r2SCAN run on diamond cubic Si [Fd-3m], F_i-O_i pair, charge +1, C1 but nearly Cs symmetry, local vibrational mode: the 2nd highest of 3 finished: harmonic wavenumber = 698 1/cm, harmonic mode frequency ω (64-site supercell, Brillouin zone sampled at one point) = 717 1/cm, harmonic wavenumber after ¹⁶O → ¹⁸O isotopic substitution of the defect's oxygen = 687 1/cm
rev-vdW-DF2 run on a-SiO2 with 4.1 surface OH sites per nm², band of the O-H stretch of hydrogen-bonded OH bonded to Si (one mode per cell) at the reacting site before the step O-H* + O-HfCl3* → (O)2HfCl2* + HCl (earlier: HfCl4 binds at O-H and loses Cl as HCl), 1.5 nm² per periodic cell (remark: such values missed their lab check in r2SCAN+rVV10; one small patch, and a learned potential made the glass) finished: harmonic wavenumber = 3367 1/cm
rev-vdW-DF2 run on clean β-Si3N4(0001) surface, band of the C-H stretch of CH3 bonded to N (the highest in wavenumber of 3 such; one mode per cell) at the reacting site after the step Hf(NEtMe)4 → Hf(NEtMe)3* + NEtMe*, 1.5 nm² per periodic cell (remark: such values missed their lab check in r2SCAN+rVV10; the product may have lower forms) finished: harmonic wavenumber = 3023 1/cm
r2SCAN+rVV10 run on hydroxylated α-Al2O3(0001) (15.3 bridging OH/nm²), band of the antisymmetric Hf-Cl stretch of Cl bonded to Hf (one mode per cell) at the reacting site after the step O-H* + HfCl4 → O-HfCl3* + HCl, 1.4 nm² per periodic cell (remark: such values missed their lab check in r2SCAN+rVV10; the product may have lower forms; less sure, as it couples to atoms that were held) finished: harmonic wavenumber = 306 1/cm
PBEsol run on 4H-SiC(0001) surface with each topmost Si atom terminated by one H, band of the Hf-Cl stretch of Cl bonded to Hf (mixed with the motion of the slab's own bonds; 2 modes per cell) at the reacting site after the step Si-H* + HfCl4 → Si-HfCl3* + HCl, 1.0 nm² per periodic cell (remark: the product may have lower forms; less sure, as it couples to atoms that were held) finished: intensity-weighted mean harmonic frequency = 368 1/cm
r2SCAN+rVV10 run on hydroxylated monoclinic HfO2(-111) with terminal and bridging OH densities of 2.3 and 2.3 nm⁻² respectively, band of the bend of OH bonded to two Hf (the lower in wavenumber of 2 such; one mode per cell) at the reacting site before the step O-H* + SiMe3Cl → O-SiMe3* + HCl, 1.3 nm² per periodic cell (remark: such values missed their lab check in r2SCAN+rVV10) finished: harmonic wavenumber = 943 1/cm, harmonic frequency ω of the deuterated analog (D for H) = 686 1/cm